[r2SCAN+U+rVV10] CsRbMnCl4 (P21/m): mean local plus induced spin moment per Mn atom = 5 μ_B
[r2SCAN+U] O12 P4 V1 (C2/m): mean local plus induced spin moment per V atom = 1 μ_B
[r2SCAN meta-GGA] NiRhO4 (Cmmm): mean local plus induced spin moment per Ni atom = 0.84 μ_B, mean local plus induced spin moment per Rh atom = 1.08 μ_B
[r2SCAN meta-GGA] Cr3 Na3 Se8 Si1 (R-3m): mean local plus induced spin moment per Cr atom = 3 μ_B